DFT results

Within r2SCAN+rVV10 with PBEsol's Born charges and ε∞, a perovskite superlattice with SrTiO3 and SrZrO3 layered parallel to the (111) plane (2 and 2 cation planes in turn, stress-free, space group Pc, pseudocubic axes a ≤ b ≤ c, single domain at 0 K and fixed strain) (remark: this method missed its lab check; omits the quantum motion that keeps real SrTiO3 non-polar) is found to have a permittivity between fields of ±1 MV/cm (normal to the layers) of 77.4, a polarization induced by 1 MV/cm (normal to the layers, in the stiffer sense) of 6.69 μC/cm², an energy density stored at 1 MV/cm (normal to the layers, in the stiffer sense) of 3.32 J/cm³, a polarization induced by 1 MV/cm (normal to the layers, in the softer sense) of 6.84 μC/cm² and an energy density stored at 1 MV/cm (normal to the layers, in the softer sense) of 3.40 J/cm³.
Within r2SCAN+rVV10 with PBEsol's Born charges and ε∞, TiO2 (rutile) ((110) film clamped to the lattice of IrO2, space group Cmm2, the ideal rutile cell's axes a ≤ b, single domain at 0 K and fixed strain) (remark: this method missed its lab check; the cell is polar, so this may be a frozen ferroelectric's response; undoped rutile TiO2 comes out much too soft) is found to have a permittivity between fields of ±1 MV/cm (normal to the film) of 94.2, a polarization induced by 1 MV/cm (normal to the film) of 8.25 μC/cm² and an energy density stored at 1 MV/cm (normal to the film) of 4.07 J/cm³.
Ca-doped, O-deficient anatase TiO2 (1 Ca_Ti + 1 V_O in 12 f.u.) (most stable configuration found, fully relaxed cell, monoclinic Cm, parent anatase axes with a ≤ b, monodomain, constant strain, T = 0 K) was studied in r2SCAN+rVV10 with PBEsol's Born charges and ε∞ (remark: this method missed its lab check), where its permittivity between fields of ±1 MV/cm (along b) equals 54.5, its polarization induced by 1 MV/cm (along b) equals 4.74 μC/cm² and its energy density stored at 1 MV/cm (along b) equals 2.34 J/cm³.
Within r2SCAN+rVV10 with PBEsol's Born charges and ε∞, rutile TiO2 with 2 Ti replaced by Y and 1 oxygen vacancy in a supercell of 8 formula units (most stable configuration found, (110)-oriented film, 0% in-plane biaxial strain, Imm2 symmetry, axes of the ideal rutile cell (a ≤ b), monodomain at 0 K and fixed strain) (remark: this method missed its lab check; for one orientation of the dopants; undoped rutile TiO2 comes out much too soft) is found to have a permittivity between fields of ±1 MV/cm (normal to the film) of 13.6, a polarization induced by 1 MV/cm (normal to the film) of 1.12 μC/cm² and an energy density stored at 1 MV/cm (normal to the film) of 0.56 J/cm³.
perovskite BaTiO3 ((001) film clamped to the lattice of SrVO3, space group P4mm, pseudocubic axes a ≤ b, single domain at 0 K and fixed strain) was studied in PBEsol (remark: the same calculation in r2SCAN+rVV10 missed its lab check; the cell is polar, so this may be a frozen ferroelectric's response), where its permittivity between fields of ±1 MV/cm (normal to the film) equals 18.0, its polarization induced by 1 MV/cm (normal to the film, in the stiffer sense) equals 1.50 μC/cm² and its energy density stored at 1 MV/cm (normal to the film, in the stiffer sense) equals 0.74 J/cm³.
the anatase polymorph of TiO2 with substitution of 1 Ti by Sb and 1 O by N in every 8 formula units (most stable configuration found, fully relaxed cell, monoclinic Cm, parent anatase axes with a ≤ b, monodomain, constant strain, T = 0 K) was studied in PBEsol (remark: the same calculation in r2SCAN+rVV10 missed its lab check), where its permittivity between fields of ±1 MV/cm (along a) equals 53.4, its polarization induced by 1 MV/cm (along a) equals 4.64 μC/cm² and its energy density stored at 1 MV/cm (along a) equals 2.29 J/cm³.
Within PBEsol, Ruddlesden-Popper-type Sr3Zr2O7 (stress-free, space group Cmc21, the ideal Ruddlesden-Popper cell's axes a ≤ b, single domain at 0 K and fixed strain) (remark: not checked against measurements) is found to have a permittivity between fields of ±1 MV/cm (along b) of 32.4, a polarization induced by 1 MV/cm (along b, in the stiffer sense) of 2.75 μC/cm², an energy density stored at 1 MV/cm (along b, in the stiffer sense) of 1.36 J/cm³, a polarization induced by 1 MV/cm (along b, in the softer sense) of 2.81 μC/cm² and an energy density stored at 1 MV/cm (along b, in the softer sense) of 1.41 J/cm³.
the perovskite phase of CaTiO3 ((111) layer, -2% equibiaxial strain, P21/c monodomain, pc axes a ≤ b ≤ c, constant-strain conditions at 0 K) was studied in PBEsol (remark: the same calculation in r2SCAN+rVV10 missed its lab check; r2SCAN+rVV10 overestimates undoped CaTiO3's permittivity), where its permittivity between fields of ±1 MV/cm (normal to the film) equals 180, its polarization induced by 1 MV/cm (normal to the film) equals 15.83 μC/cm² and its energy density stored at 1 MV/cm (normal to the film) equals 6.63 J/cm³.
TiO2 in the rutile structure with Be on 1 of the Ti sites and H on 2 of the interstitial sites in 16 formula units (most stable configuration found, fully relaxed cell, P1 symmetry, parent rutile axes a ≤ b, monodomain response at 0 K and fixed strain) was studied in PBEsol (remark: the same calculation in r2SCAN+rVV10 missed its lab check; the rutile cell is partly reconstructed; the rutile cell can't hold a distortion that may lower it; the cell is polar, so this may be a frozen ferroelectric's response; undoped rutile TiO2 comes out much too soft), where its permittivity between fields of ±1 MV/cm (along c) equals 219, its polarization induced by 1 MV/cm (along c, in the stiffer sense) equals 18.02 μC/cm², its energy density stored at 1 MV/cm (along c, in the stiffer sense) equals 7.93 J/cm³, its polarization induced by 1 MV/cm (along c, in the softer sense) equals 20.57 μC/cm² and its energy density stored at 1 MV/cm (along c, in the softer sense) equals 8.87 J/cm³.
Within PBEsol, TiO2 in the rutile structure with Ti partially replaced by In and Sb (1 and 1, respectively, in 8 formula units) (lowest-energy config. found, zero-stress cell, s.g. Cm, ideal-rutile axes a ≤ b, monodomain, const. strain, 0 K) (remark: the same calculation in r2SCAN+rVV10 missed its lab check; the cell is polar, so this may be a frozen ferroelectric's response; undoped rutile TiO2 comes out much too soft) is found to have a permittivity between fields of ±1 MV/cm (along c) of 163, a polarization induced by 1 MV/cm (along c, in the stiffer sense) of 9.42 μC/cm², an energy density stored at 1 MV/cm (along c, in the stiffer sense) of 4.25 J/cm³, a polarization induced by 1 MV/cm (along c, in the softer sense) of 19.30 μC/cm² and an energy density stored at 1 MV/cm (along c, in the softer sense) of 10.16 J/cm³.
Within PBEsol, rutile TiO2 with 1 Ti replaced by Zr in a supercell of 8 formula units (single-domain (110) film, 0% epitaxial strain, C2/m phase, parent rutile axes a ≤ b, T = 0 K, fixed strain) (remark: the same calculation in r2SCAN+rVV10 missed its lab check; for one orientation of the dopants; undoped rutile TiO2 comes out much too soft) is found to have a permittivity between fields of ±1 MV/cm (normal to the film) of 152, a polarization induced by 1 MV/cm (normal to the film) of 13.41 μC/cm² and an energy density stored at 1 MV/cm (normal to the film) of 5.79 J/cm³.
Within LDA, rutile TiO2 with 2 Ti replaced by Sc and 1 oxygen vacancy in a supercell of 8 formula units (single-domain (101) thin film coherent with RuO2, at 0 K and constant strain, energetically preferred among sampled configurations, P1 structure, axes of the rutile parent cell) (remark: the same calculation in r2SCAN+rVV10 missed its lab check; undoped rutile TiO2 comes out much too soft) is found to have a permittivity between fields of ±1 MV/cm (normal to the film) of 42.2, a polarization induced by 1 MV/cm (normal to the film, in the stiffer sense) of 3.60 μC/cm² and an energy density stored at 1 MV/cm (normal to the film, in the stiffer sense) of 1.79 J/cm³.
Within PBEsol, B1 MgO with 4 substitutional Be on the Mg sublattice per 16-formula-unit supercell (one quasi-random cell, (111) film clamped to the lattice of VN, space group P1, pseudocubic axes a ≤ b ≤ c, single domain at 0 K and fixed strain) (remark: not checked against measurements; for one orientation of the dopants; r2SCAN+rVV10 misses the rise in permittivity seen in real (Be,Mg)O films) is found to have a permittivity between fields of ±1 MV/cm (normal to the film) of 10.7, a polarization induced by 1 MV/cm (normal to the film, in the stiffer sense) of 0.85 μC/cm² and an energy density stored at 1 MV/cm (normal to the film, in the stiffer sense) of 0.42 J/cm³.
a (110) superlattice of rock-salt SrO and BaO (2 and 1 cation planes in turn, stress-free, space group Immm, pseudocubic axes a ≤ b, single domain at 0 K and fixed strain) was studied in PBEsol (remark: not checked against measurements), where its permittivity between fields of ±1 MV/cm (normal to the layers) equals 29.5, its polarization induced by 1 MV/cm (normal to the layers) equals 2.52 μC/cm² and its energy density stored at 1 MV/cm (normal to the layers) equals 1.26 J/cm³.
rock-salt MgO ((111) film at -1% biaxial strain, space group R-3m, pseudocubic axes a ≤ b ≤ c, single domain at 0 K and fixed strain) was studied in PBEsol (remark: not checked against measurements; r2SCAN+rVV10 misses the rise in permittivity seen in real (Be,Mg)O films), where its permittivity between fields of ±1 MV/cm (normal to the film) equals 9.66, its polarization induced by 1 MV/cm (normal to the film) equals 0.77 μC/cm² and its energy density stored at 1 MV/cm (normal to the film) equals 0.38 J/cm³.
a perovskite cell of 8 BaTiO3 units with 1 of its titanium atoms replaced by hafnium (sp. gr. R3m, zero-stress lattice held fixed, one domain at 0 K, pseudocubic a, b, c from shortest to longest) was studied in r2SCAN+rVV10 with PBEsol's Born charges and ε∞ (remark: this method missed its lab check; the cell is polar, so this may be a frozen ferroelectric's response), where its permittivity between fields of ±1 MV/cm (along c) equals 42.0, its polarization induced by 1 MV/cm (along c, in the stiffer sense) equals 3.24 μC/cm², its energy density stored at 1 MV/cm (along c, in the stiffer sense) equals 1.58 J/cm³, its polarization induced by 1 MV/cm (along c, in the softer sense) equals 4.01 μC/cm² and its energy density stored at 1 MV/cm (along c, in the softer sense) equals 2.10 J/cm³.